First-principles data

Formula, Symmetry, System, Functional, Remark, Result
bare Mo(110), -, "ordered monolayer of the phosphonic acid C12H11O3P (R-PO(OH)2 → RPO3H* + ½ H2, R = biphenyl-4-yl), 3.58 molecules per nm², 1 per cell", rev-vdW-DF2, this kind of calculation missed its lab check; such changes were mostly too negative, coating-induced work function change -1.86 eV
nitrogen ingress at the θ-CuAl2(001) surface with Al termination, -, "1.4 N atoms/nm², from its most stable site up to 2.15 Å deep to that 2.15 to 5 Å deep", RPBE + harmonic transition-state theory on rescaled rev-vdW-DF2 geometries and vibrations, not checked against measurements, log10 of the rate coefficient in 1/s at 200 °C 5.0; log10 of the rate coefficient in 1/s at 300 °C 6.4; log10 of the rate coefficient in 1/s at 400 °C 7.4
"SiMe2Cl2 adsorbed on bare CoSi2(111), ending in a Si-Co-Si trilayer", -, "coverage 0.91 per nm², intact", vdW-DF2, "not checked against measurements; at best metastable, as a reacted form is lower in r2SCAN+rVV10", ΔE_ads (negative means binding) -0.39 eV
gaseous SiCpH2, -, name: (cyclopentadienyl)dihydridosilicon, PBE0-D3(BJ)//ωB97X-D3(BJ), not checked against measurements, vertical ionisation energy (VIE) 7.59 eV; adiabatic ionization energy (AIE) 6.11 eV; electron affinity (vertical) 0.82 eV; AEA with rearrangement upon electron attachment 1.50 eV; vertical electron detachment energy of the rearranged anion 2.21 eV
zinc-blende SiGe, F-43m, "interstitial Ge, an ordered alloy, charge +1, spin 1/2, about Cs symmetry, nucleus: Si with 4 Ge at 2.40 to 2.41 Å, 4.58 Å from the atom with the most spin, mean of 2 alike", DD-PBE0 on HSE06 geometries, this charge is never the stable one, ∫(ρ↑ − ρ↓) dV over the atom's Voronoi cell 0.026 electrons
gas-phase reaction HfCp2Cl2 + SiH(NH2)3 → HfHCp2Cl + SiCl(NH2)3, -, second reactant: a molecular model of a hydride on nitride; surface modeled: silicon nitride, PBE0-D3(BJ)//ωB97X-D3(BJ), not checked against measurements, "enthalpy of activation at 298 K (singlet pathway, from separated reactants) 73.2 kJ mol⁻¹"
bare (111) facet of bixbyite-structured Sc2O3, -, "reaction Sc(acac)3* + 3 H* (on O) → Sc vacancy holding 3 H + Sc(acac)3(g) at a top Sc atom (originally bonded to 5 O), 1.67 nm² cell", r2SCAN+rVV10, not checked against measurements; a state may be metastable; the last uptake includes an O atom's return to its site, etch product desorption energy 3.45 eV
O at an interstitial site in amorphous In-Ga-Zn oxide (In:Ga:Zn = 1:2:1 at. ratio), -, "at a site where it rests at charge 0 as a peroxide ion, with O bonded to Ga at 1.87 Å, Zn at 2.22 Å, and O bonded to Zn at 1.96 Å, In at 2.15 Å, Fermi level at the conduction band minimum, against ½O2", DFT-HSE06, "a learned potential made the glass; not checked against measurements, and a related check on crystals missed; one site in one model", energy of formation for charge state 0 1.23 eV; energy of formation for charge state -2 -0.81 eV